First-principles data

1. antiparallel bilayer of PtS2 with its upper layer shifted 5/12 of the cell's long diagonal from AbC CbA stacking, under a vertical pressure of 4 GPa, sites lettered from the bottom, anions in capitals, AbC AcB is at 1/3: r²SCAN+rVV10 (remark: not checked against measurements) energy (enthalpy) with respect to AbC AcB stacking 30.10 meV per unit cell, vertical distance between the nearest atomic planes of adjacent layers 2.599 Å, potential step ΔV (upper minus lower vacuum) 109.8 mV
2. an antiparallel bilayer of SnS2 in AbC CbA stacking, under a vertical pressure of 8 GPa, sites lettered from the bottom, anions in capitals: rev-vdW-DF2 (remark: not checked against measurements; sensitive to the choice of valence shells) energy (enthalpy) with respect to AbC AcB stacking 521.76 meV per unit cell, vertical distance between the nearest atomic planes of adjacent layers 3.073 Å